First-principles data

rev-vdW-DF2 gives Cr2Se2Te (R3m) a largest atomic spin magnetic moment of 3.015 μ_B.

BLYP predicts that V2CoNiSi2 (P-4m2) has a largest atomic spin magnetic moment of 0.425 μ_B.

GGA-PBEsol gives a (11-20)-oriented surface of MnHgSeTe (P3m1) (4.4-Å-thick slab) (remark: not the ground state) a largest atomic spin magnetic moment of 4.152 μ_B.

GGA-PBE predicts that a sheet of VCl3 has a largest atomic spin magnetic moment of 1.789 μ_B.

r²SCAN gives H4MnO2Cl2 (C2/m) (remark: not the ground state) a largest atomic spin magnetic moment of 4.554 μ_B.

PW91+U gives MgMnTe2 (P3m1) a largest atomic spin magnetic moment of 4.586 μ_B.

r²SCAN predicts that a sheet of Ni2SbPS6 (P31m) (2 layers) has a largest atomic spin magnetic moment of 0.903 μ_B.

SCAN gives a (010)-oriented surface of MgMnS2 (Cm) (7.3-Å-thick slab) (remark: not the ground state) a largest atomic spin magnetic moment of 4.409 μ_B.

GGA-PBEsol gives the (110) surface of LiVF4 (I41/a) (3.4 Å film) (remark: doubtful: differences from other cells or methods may come from unequal k-meshes, smearings or other settings) a largest atomic spin magnetic moment of 1.454 μ_B.

DFT-LDA predicts that neutral V_Mg (site 1 of 2) in Mg2CdHgTe4 (Pm) (cell size N_atoms = 32) has a largest atomic spin magnetic moment of 0.001 μ_B.

GGA-PBEsol predicts that CoAl2O4 (Fd-3m) has a largest atomic spin magnetic moment of 2.503 μ_B. Measurements on it find an ordered moment of 1.9 μB (spinel, for Co, collinear, along [001]).

GGA-PBE gives neutral C_i in rock salt BaTe (Fm-3m) (cell size N_atoms = 32) (remark: doubtful) a largest atomic spin magnetic moment of 0.425 μ_B.